Compound; Space group; Case; Method; Remark; Result
clean ruthenium (0001) versus OH-terminated amorphous HfO2 (6.7 OH/nm²); -; "initial uptake of bis(ethylcyclopentadienyl)ruthenium after the inhibitor trimethoxy(propyl)silane (100 Pa; a full layer wherever it stays), at 10 Pa precursor"; transition-state theory on optB88-vdW//r2SCAN+rVV10 (no better than guessing on published processes); "r2SCAN+rVV10 missed its lab check on sticking probabilities; first steps on ideal surfaces, not a film's selectivity; one patch of a glass that a learned potential made; this approach missed its lab check on selectivity; uptake on Ru(0001) is rough"; log10 of the uptake rate ratio of Ru(0001) to HfO2 at 150 °C 30.5
clean monoclinic HfO2(-111) surface; -; "band of the antisymmetric deformation of CH3 bonded to N (the lower in wavenumber of 2 such; 2 modes per cell) at the reacting site after the step SiMe3(NMe2) → SiMe3* + NMe2*, slab model with a cell area of 1.3 nm²"; r2SCAN+rVV10; "such values missed their lab check in r2SCAN+rVV10; the product may have lower forms"; "lowest harmonic normal-mode frequency within the band 1457 cm-1; harmonic vibrational frequency of the band's highest mode 1473 cm-1"
theta-phase CuAl2, (112)[1-10] symmetric tilt GB, Mn on Cu site; -; one impurity atom per 0.83 nm²; RPBE; not checked against measurements; energy change on moving the solute from a substitutional site in bulk CuAl2 to the most stable segregation site -0.46 eV
Rh2Si (rhodium silicide); Pnma, #62; -; DFT-r2SCAN; not checked against measurements; "fraction of the Fermi surface area on open sheets 48 %; S_e,closed/S_FS (area ratio, closed electron pockets to total Fermi surface) 51 %"
bare W(110); -; "reaction Hf(NEtMe)4 → C12H31HfN4* + H* (by C-H scission; Hf(NEtMe)4 = tetrakis(ethylmethylamido)hafnium) at a full inhibitor layer of pyridine (bound by pyridine → C5H4N* + ½ H2; 4.7 per nm²), 1.48 nm² cell"; rev-vdW-DF2//r2SCAN+rVV10; "not checked against measurements; the inhibitors move aside, over an unknown barrier"; reaction energy before product desorption, relative to the separated reactants 0.77 eV
In-substituted wurtzite Al0.83Sc0.17N (4.17% cation-site substitution); -; 0 GPa, Al38Sc8In2N48 quasirandom supercell, single configuration, one polar domain; DFT-PBEsol; the same calculation in r2SCAN+rVV10 missed its lab check; "d33 piezoelectric coefficient 11.3 pm/V; d31 piezoelectric coefficient -4.5 pm/V; d15 piezoelectric coefficient -3.4 pm/V; effective piezoelectric coefficient d33,f of a clamped film along c 7.21 pm/V"
adatom of silicon on the Si-terminated (010) facet of TiSi2 (C49); -; unreconstructed surface, lowest-energy termination; PBEsol + transition-state theory with r2SCAN vibrations; "the same calculation in r2SCAN missed its lab check on pure metals' adatoms; this ideal face wouldn't be stable in equilibrium"; log₁₀(D_∥ / cm² s⁻¹) of the defect at 300 °C, parallel to [100] -10.5
Al(CH3)I2(ads) → Al(CH3)I(ads) + I(ads) on the Cu(111) surface; -; -; harmonic transition-state theory on r2SCAN+rVV10//rev-vdW-DF2; "the same calculation in rev-vdW-DF2 missed its lab check on barriers; a bond is so stretched that an adsorbate may be little more than its pieces"; log10 k_b (s⁻¹ per site, unit coverages) at 300 °C 11.5
bare Ru(0001); -; "surface Ru atom (bonded to 9 Ru, and to C and Co of the adsorbate; level with the adsorbate-free surface's top heavy atom; one of 2 alike) beside reacted CoCp(CO)2 (split into C6H5CoO (on Ru) and CO (on Ru)), coverage 0.99 per nm²"; PBEsol ΔSCF on r2SCAN+rVV10 geometries; "its lab check passed, but had no case like this; other products may be lower"; "Ru 3d5/2 binding energy (referenced to the Fermi level, calibrated to one measured line) 279.72 eV; E_B(Ru 3d5/2) − E_B(substrate Ru 3d5/2) -0.27 eV"
first transition state for cleavage of the Si–N bond in the SiCN cluster model Si(CH3)2(NH2)-NHSiH3 by HF2⁻ in aqueous solution; -; "3 further explicit waters, etchant at 1 mol/L, associative path; at this point: Si-F forms"; ωB97M-V/SMD//B3LYP-D4; -; "Wiberg bond order between the central Si and the leaving N 0.83; partial charge on the central Si from IAO population analysis 1.61 e; IAO atomic charge on the departing N atom -1.16 e; Si-F Wiberg bond order (forming bond) 0.19"
a-Si3N4 surface bearing 4.3 NH2 groups and 4.3 NH groups per nm²; -; "reaction C3H8Cl2NSi* + H* → C3H9Cl2NSi at a full inhibitor layer of trichloro(propyl)silane (bound by Si(nPr)Cl3 + H* → SiC3H7Cl2* + HCl; 2.6 per nm²), 1.16 nm² periodic slab model"; transition-state theory on optB88-vdW//r2SCAN+rVV10; "r2SCAN+rVV10 missed its lab check on layers' densities and losses; its edge-sharing tetrahedra may be unusually reactive; one patch of a glass that a learned potential made; the slab has a lower form"; "Arrhenius E_a of the forward reaction at 250 °C 2.66 eV; common logarithm of the forward-reaction rate coefficient in s⁻¹ at 250 °C -12.2"
cubic Y2O3; Ia-3; La on Y's site, on the 8a site with 6 O neighbours at a mean 2.28 Å; DFT-HSE06; "the carriers may be the host's own; a charge may not be stable"; spectral width of the emission at T = 300 K (h⁺ capture, initial q = -1) 0.67 eV